a wurtzite-structured Al$_{0.67}$Sc$_{0.33}$N(0001) thin film with nitrogen-terminated WN(0001) top and bottom electrodes shorted together (abrupt-interface single-domain slab with 8 cation planes, minority cations forming ordered zigzag chains, film lattice imposed in plane on NiAs-type WN) was studied in PBEsol in Quantum ESPRESSO on r2SCAN+rVV10 geometries (remark: the same calculation in HSE06 missed its lab check; an electrode reconstructed; a band edge is near the Fermi level in r2SCAN+rVV10, so carriers may spill into the film), where its n-type Schottky barrier with polarisation pointing away from the interface equals 2.26 eV, its electron Schottky barrier height with polarization pointing toward the interface equals 2.63 eV, its Φ$_p$ (P pointing away from the interface) equals 0.60 eV and its φ$_{Bp}$ at the interface where P points from the film into the electrode equals 0.23 eV.

Within r2SCAN-D4//PBE0-D3(BJ), the gas-phase reaction Al(acac)Cl2 → Al(CH3)Cl2 + CH3C(O)CHCO (acac: acetylacetonate) (remark: not checked against measurements) is found to have a heat of reaction, ΔH, at 298 K of 360.8 kJ mol⁻¹.

An Al atom (bonded to 2 C and Cl, and to N of the surface) of intact adsorbed AlMe2Cl on clean TiN(100) slab (adsorbed at an areal density of 0.86/nm²) was studied in RPBE ΔSCF on r2SCAN+rVV10 geometries (remark: its lab check passed, but had no case like this; its calibration, in a metal, may not carry over), where its E$_B$(Al 2p3/2) (E$_F$ = 0, calibrated to one experimental line) equals 73.97 eV.

Within optB88-vdW//r2SCAN+rVV10, the reaction O-H* + MoCl5 → O-MoCl4* + HCl on amorphous HfO2 with 6.7 OH per nm² (1.19 nm² cell) (remark: not checked against measurements; one patch of a glass that a learned potential made; other bonds change too) is found to have an E(adsorbed products) − E(separated reactants) of -2.12 eV, a reaction energy including product desorption, relative to the separated reactants of -1.49 eV and a byproduct desorption energy, E$_{des}$ of 0.63 eV.